First-principles data

## rutile (titanium(IV) oxide), Mn_Ti defect, net spin 3 μB at charge 0 and 4 μB at charge -1
DFT-HSE06 results
remark: depends on the cell's size; such values missed their lab check
reorganization energy in charge state 0, from the optimized geometry of charge state -1: 1.11 eV
HR factor, q = 0, starting at the q = -1 geometry: 31
effective vibrational energy ħΩ of the charge 0 state along the 0/-1 configuration coordinate: 31 meV
reorganization energy in charge state -1, from the optimized geometry of charge state 0: 1.13 eV
HR factor, q = -1, starting at the q = 0 geometry: 30
effective vibrational energy ħΩ of the charge -1 state along the 0/-1 configuration coordinate: 32 meV

## alpha-aluminum(III) oxide [R-3c], Ni_Al defect, net spin 2 μB at charge -1 and 1 μB at charge -2
HISS results
remark: such values missed their lab check
reorganization energy in charge state -1, from the optimized geometry of charge state -2: 1.62 eV
HR factor, q = -1, starting at the q = -2 geometry: 31
effective vibrational energy ħΩ of the charge -1 state along the -1/-2 configuration coordinate: 44 meV
reorganization energy in charge state -2, from the optimized geometry of charge state -1: 1.50 eV
HR factor, q = -2, starting at the q = -1 geometry: 33
effective vibrational energy ħΩ of the charge -2 state along the -1/-2 configuration coordinate: 37 meV

## A-lanthanum sesquioxide, Sb_La defect, net spin 1 μB at charge -1 and 0 μB at charge -2, in a metastable form at charge -2
HISS results
remark: one charge is never the lowest (negative U); such values missed their lab check
reorganization energy in charge state -1, from the optimized geometry of charge state -2: 1.24 eV
HR factor, q = -1, starting at the q = -2 geometry: 45
effective vibrational energy ħΩ of the charge -1 state along the -1/-2 configuration coordinate: 23 meV
reorganization energy in charge state -2, from the optimized geometry of charge state -1: 1.39 eV
HR factor, q = -2, starting at the q = -1 geometry: 47
effective vibrational energy ħΩ of the charge -2 state along the -1/-2 configuration coordinate: 26 meV

## α-gallium mononitride, Ge_Ga-F_N associate, net spin 0 μB at charge +3 and 1 μB at charge +2
DFT-HSE06 results
remark: one charge is never the lowest (negative U); the pair isn't bound at some charges; from an extrapolated curve; such values missed their lab check
reorganization energy in charge state +2, from the optimized geometry of charge state +3: 1.67 eV